Simulation summary

At the r2SCAN level, Pt2Sc2O7 (Fd-3m) (remark: without LO-TO splitting) shows a maximum zone-center phonon frequency (no LO-TO splitting) of 747 cm-1. At the r2SCAN level, alpha-Eu2GeS4 (remark: without LO-TO splitting) shows a maximum zone-center phonon frequency (no LO-TO splitting) of 399 cm-1. At the r2SCAN+U level, CoIrO6Sr2 (P-1, triclinic) (remark: has imaginary modes; without LO-TO splitting) shows a maximum zone-center phonon frequency (no LO-TO splitting) of 735 cm-1. According to r2SCAN, MgN2Zn2 (P-3m1, trigonal) (remark: without LO-TO splitting) has a maximum zone-center phonon frequency (no LO-TO splitting) of 449 cm-1.